DFT results

Formula, Symmetry, Case, Method, Remark, Result
SrPdGa, P-6m2, -, BLYP, -, density of states within about 0.2 eV of the Fermi level 0.678 states/eV per atom
VIr2Zn, "P4/mmm, no. 123", at 8 GPa, PBEsol, -, density of states within about 0.2 eV of the Fermi level 0.726 states/eV per atom; mean Fermi velocity 5.198 10⁵ m/s
Y3Ni2Ag, "P4/mmm, no. 123", -, PBEsol, -, density of states within about 0.2 eV of the Fermi level 0.745 states/eV per atom; shear modulus (Hill average) 35.89 GPa; Young's modulus (Hill average) 94.50 GPa; elastic constant C11 137.6 GPa; elastic constant C12 57.24 GPa; elastic constant C13 61.92 GPa
Ru2Co, "P-62m, no. 189", -, r²SCAN, -, "density of states within about 0.2 eV of the Fermi level 1.164 states/eV per atom; Drude plasma energy (mean over directions) 4.635 eV; Drude plasma energy (along c) 5.441 eV; resistivity times mean free path, ρλ (mean over directions) 8.442 10⁻¹⁶ Ω m²; resistivity times mean free path, ρλ (in the basal plane) 10.57 10⁻¹⁶ Ω m²; resistivity times mean free path, ρλ (along c) 6.016 10⁻¹⁶ Ω m²"
PdAuSn, I4mm, on the lattice of AgAuSn, optB88-vdW, -, density of states within about 0.2 eV of the Fermi level 0.429 states/eV per atom
HfSn2, "I4/mmm, no. 139", -, r2SCAN+rVV10+SOC, -, density of states within about 0.2 eV of the Fermi level 0.806 states/eV per atom; mean Fermi velocity 5.306 10⁵ m/s
YRu2P2, "I4/mmm, no. 139", -, AM05, -, density of states within about 0.2 eV of the Fermi level 0.380 states/eV per atom
Ti2RhCuAl2, P-6m2, -, HSE06, "doubtful: the k-mesh, or the interpolation on it, may be too coarse", density of states within about 0.2 eV of the Fermi level 0.601 states/eV per atom
Ta2AlCo5, "C222, no. 21", -, PBEsol+SOC, -, "density of states within about 0.2 eV of the Fermi level 0.962 states/eV per atom; largest spin moment on one atom 0.920 μB; largest orbital moment on one atom, in size 0.059 μB"
MnFe2Ni, I4/mmm, +1% biaxial strain in the (001) plane, PBEsol, doubtful, "density of states within about 0.2 eV of the Fermi level 0.989 states/eV per atom; mean Fermi velocity 2.489 10⁵ m/s; spin polarisation near the Fermi level -30.98 %; largest spin moment on one atom 2.257 μB; energy relative to the unstrained cell 2.466 meV/atom; mean in-plane stress, positive in tension 3.499 GPa"
Cu2Si, "P-62m, no. 189", -, r²SCAN, -, density of states within about 0.2 eV of the Fermi level 0.224 states/eV per atom
Ni2Te, "Cmcm, no. 63", +1% biaxial strain in the (010) plane, r2SCAN+rVV10, -, "density of states within about 0.2 eV of the Fermi level 1.068 states/eV per atom; energy relative to the unstrained cell 1.027 meV/atom; mean in-plane stress, positive in tension 0.851 GPa"
ZrTiZn2Si4, "P4mm, no. 99", -, PBEsol, -, density of states within about 0.2 eV of the Fermi level 0.315 states/eV per atom; shear modulus (Hill average) 87.47 GPa; Young's modulus (Hill average) 213.8 GPa; elastic constant C11 243.4 GPa; elastic constant C12 98.24 GPa; elastic constant C13 69.11 GPa
TiPtCu4, F-43m, +4.5% shear strain between [110] and [001], BLYP, -, density of states within about 0.2 eV of the Fermi level 0.361 states/eV per atom
ScZr3Sn2, "P-4m2, no. 115", -, HSE06, -, density of states within about 0.2 eV of the Fermi level 0.687 states/eV per atom
HfNbBN, R3m, -, HSE12, -, density of states within about 0.2 eV of the Fermi level 0.277 states/eV per atom; mean Fermi velocity 7.372 10⁵ m/s